Simulation summary

Crystal; Space group; System; Theory; Result
Ta(CH₃O)₄(HCHO) + OH abstraction channel of the gas-phase O + Ta(CH₃O)₅ reaction; -; -; ωB97M-V//ωB97X-D3(BJ); "Eckart tunneling factor at the highest transition state (100 °C) 1; Eckart tunneling factor at the highest transition state (200 °C) 1; Eckart tunneling factor at the highest transition state (300 °C) 1; Eckart tunneling factor at the highest transition state (400 °C) 1"
wurtzite AlN; P63mc; Sr on Al's site, charge +1, spin 1, about Cs symmetry; DD-PBE0 on HSE06 geometries; "net spin on all the Al atoms 0.00 electrons; net spin on all the N atoms 1.90 electrons; net spin on all the Sr atoms 0.11 electrons"